crystal  space group  system  method  remark  ²⁵Mg A-tensor eigenvalue closest to zero [MHz]  principal value of A(²⁵Mg) with the second-largest magnitude [MHz]  ²⁵Mg principal hyperfine coupling constant of largest magnitude [MHz]
MgO  Fm-3m  Ga on Mg's site next to Sc on Mg's site, charge +1, spin 1/2, about C2v symmetry, nucleus: Mg with 6 O at 2.02 to 2.15 Å, 4.38 Å from the atom with the most spin, mean of 2 alike  hybrid DFT (HSE06)  this charge is never the stable one; the isotropic part lacks core polarization  -6.56  -6.56  -7.66
boron nitride  F-43m, no. 216  Si at the B position neighboring Mg at the B position, charge +1, spin 1/2, about Cs symmetry, nucleus: Mg with 4 N at 1.82 to 1.85 Å, part of the defect, 1.84 Å from the atom with the most spin  hybrid DFT (HSE06)  the isotropic part lacks core polarization  -3.95  8.33  8.34
monoclinic zirconia  P21/c, no. 14  N at the O position neighboring Mg at the Zr position, charge +2, spin 1/2, on the O site with 3 Zr at a mean 2.09 Å, about C1 symmetry, nucleus: Mg with 4 O at 1.94 to 2.03 Å and 1 N at 2.03 Å, part of the defect, 2.03 Å from the atom with the most spin  hybrid DFT (HSE06)  the isotropic part lacks core polarization  -10.2  -10.2  -14.7